At the SevenNet-l3i5+D3(BJ) (machine-learned potential) level, tetragonal RhRb$_{5}$TeO$_{2}$ (No. 123) (remark: without LO-TO splitting) shows a highest Γ-point phonon frequency of 612 1/cm.